Computed values

- C7H5FO3 (space group P21/c): r²SCAN+rVV10 shifted to the HSE06 gap absorption threshold for vertical transitions at α = 1 μm⁻¹ 3.77 eV, calculated E_onset − Eg 0.02 eV, absorption threshold for vertical transitions at α = 10 μm⁻¹ 3.99 eV, direct contribution to the absorption coefficient at 589 nm 0.00 per μm, ideal solar conversion efficiency of a 0.5 micron thick PV cell without phonon-assisted absorption 0.3 %
- NaAlOS (space group #26): r²SCAN shifted to the HSE06 gap absorption threshold for vertical transitions at α = 1 μm⁻¹ 5.17 eV, calculated E_onset − Eg 0.46 eV, absorption threshold for vertical transitions at α = 10 μm⁻¹ 5.93 eV, direct contribution to the absorption coefficient at 589 nm 0.00 per μm, ideal solar conversion efficiency of a 0.5 micron thick PV cell without phonon-assisted absorption 0.0 %
- La2Zr2O5S2 (space group #139): r²SCAN shifted to the HSE06 gap absorption threshold for vertical transitions at α = 1 μm⁻¹ 3.98 eV, calculated E_onset − Eg 0.71 eV, absorption threshold for vertical transitions at α = 10 μm⁻¹ 4.80 eV, direct contribution to the absorption coefficient at 589 nm 0.00 per μm, ideal solar conversion efficiency of a 0.5 micron thick PV cell without phonon-assisted absorption 0.3 %
- C11H12Cl3NO3 (space group #2): r²SCAN+rVV10 shifted to the HSE06 gap absorption threshold for vertical transitions at α = 1 μm⁻¹ 4.96 eV, calculated E_onset − Eg 0.09 eV, absorption threshold for vertical transitions at α = 10 μm⁻¹ 5.84 eV, direct contribution to the absorption coefficient at 589 nm 0.00 per μm, ideal solar conversion efficiency of a 0.5 micron thick PV cell without phonon-assisted absorption 0.0 %
- KNa2AgCl4 (space group #63): r²SCAN+rVV10 shifted to the HSE06 gap absorption threshold for vertical transitions at α = 1 μm⁻¹ 4.74 eV, calculated E_onset − Eg 0.07 eV, absorption threshold for vertical transitions at α = 10 μm⁻¹ 7.11 eV, direct contribution to the absorption coefficient at 589 nm 0.00 per μm, ideal solar conversion efficiency of a 0.5 micron thick PV cell without phonon-assisted absorption 0.0 %
- CuC10N2H8Br4 (space group P-1): r²SCAN+rVV10 shifted to the HSE06 gap absorption threshold for vertical transitions at α = 1 μm⁻¹ 3.29 eV, calculated E_onset − Eg 0.48 eV, absorption threshold for vertical transitions at α = 10 μm⁻¹ 4.02 eV, direct contribution to the absorption coefficient at 589 nm 0.00 per μm, ideal solar conversion efficiency of a 0.5 micron thick PV cell without phonon-assisted absorption 1.6 %
- BiZnO2Cl (space group #11): r²SCAN+rVV10 shifted to the HSE06 gap absorption threshold for vertical transitions at α = 1 μm⁻¹ 5.09 eV, calculated E_onset − Eg 0.48 eV, absorption threshold for vertical transitions at α = 10 μm⁻¹ 5.24 eV, direct contribution to the absorption coefficient at 589 nm 0.00 per μm, ideal solar conversion efficiency of a 0.5 micron thick PV cell without phonon-assisted absorption 0.0 %
- Y3MgAlS7 (space group #173): r²SCAN shifted to the HSE06 gap absorption threshold for vertical transitions at α = 1 μm⁻¹ 3.91 eV, calculated E_onset − Eg 0.39 eV, absorption threshold for vertical transitions at α = 10 μm⁻¹ 4.11 eV, direct contribution to the absorption coefficient at 589 nm 0.00 per μm, ideal solar conversion efficiency of a 0.5 micron thick PV cell without phonon-assisted absorption 0.1 %
- C6H4Cl2CuN2 (space group P21/c): r²SCAN+rVV10 shifted to the HSE06 gap absorption threshold for vertical transitions at α = 1 μm⁻¹ 3.25 eV, calculated E_onset − Eg 0.15 eV, absorption threshold for vertical transitions at α = 10 μm⁻¹ 3.95 eV, direct contribution to the absorption coefficient at 589 nm 0.00 per μm, ideal solar conversion efficiency of a 0.5 micron thick PV cell without phonon-assisted absorption 2.2 %
- Ba2PbSi2O6(SO4) (space group #62): r²SCAN shifted to the HSE06 gap absorption threshold for vertical transitions at α = 1 μm⁻¹ 5.88 eV, calculated E_onset − Eg 0.64 eV, absorption threshold for vertical transitions at α = 10 μm⁻¹ 5.95 eV, direct contribution to the absorption coefficient at 589 nm 0.00 per μm, ideal solar conversion efficiency of a 0.5 micron thick PV cell without phonon-assisted absorption 0.0 %
- Cs6Ni5F16 (space group Cmce): r²SCAN+U shifted to the HSE06 gap absorption threshold for vertical transitions at α = 1 μm⁻¹ 6.27 eV, calculated E_onset − Eg 0.07 eV, absorption threshold for vertical transitions at α = 10 μm⁻¹ 8.00 eV, direct contribution to the absorption coefficient at 589 nm 0.00 per μm, ideal solar conversion efficiency of a 0.5 micron thick PV cell without phonon-assisted absorption 0.0 %
- EuY2TaO7 (space group #63): r²SCAN shifted to the HSE06 gap absorption threshold for vertical transitions at α = 1 μm⁻¹ 3.42 eV, calculated E_onset − Eg 0.27 eV, absorption threshold for vertical transitions at α = 10 μm⁻¹ 4.43 eV, direct contribution to the absorption coefficient at 589 nm 0.00 per μm, ideal solar conversion efficiency of a 0.5 micron thick PV cell without phonon-assisted absorption 1.6 %
- sodium tetrasulfide (space group #122): r²SCAN shifted to the HSE06 gap absorption threshold for vertical transitions at α = 1 μm⁻¹ 3.25 eV, calculated E_onset − Eg 0.16 eV, absorption threshold for vertical transitions at α = 10 μm⁻¹ 3.59 eV, direct contribution to the absorption coefficient at 589 nm 0.00 per μm, ideal solar conversion efficiency of a 0.5 micron thick PV cell without phonon-assisted absorption 2.6 %
- RbSr2CoO4 (space group #63): r²SCAN+U shifted to the HSE06 gap absorption threshold for vertical transitions at α = 1 μm⁻¹ 3.45 eV, calculated E_onset − Eg 0.39 eV, absorption threshold for vertical transitions at α = 10 μm⁻¹ 4.27 eV, direct contribution to the absorption coefficient at 589 nm 0.00 per μm, ideal solar conversion efficiency of a 0.5 micron thick PV cell without phonon-assisted absorption 2.0 %
- CsH5I2O6F4 (space group #14): r²SCAN shifted to the HSE06 gap absorption threshold for vertical transitions at α = 1 μm⁻¹ 5.46 eV, calculated E_onset − Eg 0.02 eV, absorption threshold for vertical transitions at α = 10 μm⁻¹ 5.62 eV, direct contribution to the absorption coefficient at 589 nm 0.00 per μm, ideal solar conversion efficiency of a 0.5 micron thick PV cell without phonon-assisted absorption 0.0 %
- ScRhO3 (space group #14): r²SCAN shifted to the HSE06 gap absorption threshold for vertical transitions at α = 1 μm⁻¹ 3.22 eV, calculated E_onset − Eg 0.24 eV, absorption threshold for vertical transitions at α = 10 μm⁻¹ 3.51 eV, direct contribution to the absorption coefficient at 589 nm 0.00 per μm, ideal solar conversion efficiency of a 0.5 micron thick PV cell without phonon-assisted absorption 2.8 %